Simulation summary

Ga-doped polar orthorhombic Hf$_{0.5}$Zr$_{0.5}$O$_{2}$ (Pca2₁) with Ga on 6.25% of cation sites and charge-compensating vacancies on 1.56% of O sites, (001) film with ε$_{xx}$ = ε$_{yy}$ = +1% in the film plane, one Hf$_{15}$Zr$_{15}$Ga$_{2}$O$_{63}$ SQS supercell, homogeneous reversal, former spacer layers carrying the polarization afterwards and former polar layers acting as spacers | HSE06 on r2SCAN+rVV10 geometries (remark: not checked against measurements; may be too low, as this method's own top may lie elsewhere) | switching barrier: 14.1 meV per formula unit
polar orthorhombic (Pca21) Hf0.5Zr0.5O2 with Nb on 12.5% of the cation sites and N on 6.25% of the anion sites, stress-free, one quasi-random Hf14Zr14Nb4O60N4 cell, uniform polarization reversal with oxygen crossing the cation planes, through Pbcm | r2SCAN+rVV10 (remark: not checked against measurements) | switching barrier: 130.3 meV per formula unit | energy of the reversed state relative to the start, with the dopants left in place: 7.4 meV per formula unit | spontaneous polarization (half the charge switched along c): 66.7 μC/cm²